Compound; Case; Functional; Remark; Band composition (share of the assigned motion) [%]
clean Rh(111); "band of the bend of CH bonded to two C and Rh (mixed with the in-plane vibration of H bonded to three Rh; the 6th highest in wavenumber of 6 such; 5 modes per cell) at the reacting site before the step C5H5* + H* → CpH (earlier: CpH dissociates at a bond to H), lateral cell size 1.0 nm²"; r2SCAN+rVV10; -; 71
α-cristobalite SiO2(101) with 4.9 single silanols per nm²; "band of the bend of OH bonded to Si (mixed with the torsion of OH bonded to Si; the lower in wavenumber of 2 such; one mode per cell) at the reacting site after the step O-HfI3* + NH3 → O-HfI2(NH2)* + HI (earlier: HfI4 binds at O-H and loses I as HI), 1.6 nm² cell"; r2SCAN+rVV10; the product may have lower forms; 56
clean Ir(111); "band of the rock of CH3 bonded to C (mixed with the wag of CH2 bonded to C and Zn; the 2nd highest in wavenumber of 3 such; one mode per cell) at the reacting site after the step ZnEt2 → ZnEt* + Et*, lateral cell size 1.0 nm²"; r2SCAN+rVV10; "noisy force constants; the product may have lower forms"; 48
H–Si(100)(2×1) with one Si–H bond per dimer atom; "band of the rock of CH3 bonded to O (mixed with the O-C stretch of CH3 bonded to O; 2 modes per cell) at the reacting site after the step Si-H* + Hf(MeCp)2Me(OMe) → Si-Hf(MeCp)2(OMe)* + CH4, lateral cell size 1.2 nm²"; r2SCAN+rVV10; the product may have lower forms; 72
β-Si3N4(0001) (NH2: 6.0 nm⁻², NH: 6.0 nm⁻²); "band of the bend of CH bonded to two C and Ru (the 6th highest in wavenumber of 7 such; 2 modes per cell) at the reacting site after the step Ru(chd)(CO)3 → Ru(chd)(CO)2* + CO (chd = 1,3-cyclohexadiene), lateral cell size 1.5 nm²"; r2SCAN+rVV10; the product may have lower forms; 57
bare Mo(110); "band of the up-and-down vibration of H bonded to three Mo (mixed with the in-plane vibration of H bonded to three Mo; one mode per cell) at the reacting site after the step H2O → OH* + H* (H2O dissociates at a bond to H), 1.1 nm² cell"; r2SCAN+rVV10; the product may have lower forms; 56
InGaZnO4 (amorphous, surface OH: 6.9 nm⁻²); "band of the antisymmetric deformation of SiH3 bonded to O (mixed with the umbrella of SiH3 bonded to O; Si-O stretch of O bonded to Ga and Si; the higher in wavenumber of 2 such; one mode per cell) at the reacting site before the step O-SiH3* + H2O → O-SiH2(OH)* + H2 (earlier: SiH3(NiPr2) binds at O-H and loses NiPr2 as HNiPr2), lateral cell size 1.2 nm²"; r2SCAN+rVV10; one small patch, and a learned potential made the glass; 42
α-Al2O3(0001) (hydroxylated, bridging OH: 15.3 nm⁻²); band of the Al-O stretch of OH bonded to two Al and Ru (one mode per cell) at the reacting site after the step Ru(chd)(CO)3 → Ru(chd)(CO)2* + CO (chd = 1,3-cyclohexadiene), lateral cell size 1.4 nm²; r2SCAN+rVV10; "the product may have lower forms; less sure, as it couples to atoms that were held"; 52
Si0.5Ge0.5(100) with OH on the Si atom and H on the Ge atom of every dimer, alternating sides along the row; "band of the bend of OH bonded to Si (mixed with the Si-O stretch of OH bonded to Si; motion of the slab's own bonds; one mode per cell), lateral cell size 1.2 nm²"; r2SCAN+rVV10; one random arrangement of the alloy; 41
fluorinated hexagonal La2O3(0001), with 15.0 F per nm²; "band of the symmetric La-F stretch of F bonded to two La (mixed with the antisymmetric La-F stretch of F bonded to four La; antisymmetric La-F stretch of F bonded to three La; one mode per cell), lateral cell size 1.2 nm²"; r2SCAN+rVV10; "one of several forms of this termination; less sure, as it couples to atoms that were held"; 28
hydroxylated (001)-oriented monoclinic HfO2 surface with 7.6 × 10¹⁴ bridging OH/cm²; "band of the antisymmetric Hf-O stretch of O bonded to three Hf (the 3rd highest in wavenumber of 3 such; one mode per cell) at the reacting site before the step O-H* + (O)2HfCl2* → (O)3HfCl* + HCl (earlier: HfCl4 binds at O-H and loses Cl as HCl, then the grafted group loses Cl as HCl to another O-H; one surface proton had also moved), lateral cell size 1.1 nm²"; r2SCAN+rVV10; less sure, as it couples to atoms that were held; 79
TiN(111), with a full layer of NH in the places of the next N; band of the skeletal bend at Mo bonded to Cl, N and two O (one mode per cell) at the reacting site after the step N-H* + MoO2Cl2 → N-MoO2Cl* + HCl, 0.9 nm² cell; r2SCAN+rVV10; "an idealized termination; the product may have lower forms"; 76
hydroxylated (001)-oriented monoclinic ZrO2 surface with 7.5 × 10¹⁴ bridging OH/cm²; band of the antisymmetric Zr-O stretch of OH bonded to two Zr (2 modes per cell) at the reacting site after the step O-H* + HfCl4 → O-HfCl3* + HCl, lateral cell size 1.1 nm²; r2SCAN+rVV10; "the product may have lower forms; less sure, as it couples to atoms that were held"; 37
clean Al(111); "band of the rock of CH3 bonded to N (the highest in wavenumber of 3 such; one mode per cell) at the reacting site before the step SiMe3* → SiMe2* + Me* (earlier: SiMe3(NMe2) dissociates at its bond to NMe2), lateral cell size 1.1 nm²"; r2SCAN+rVV10; -; 78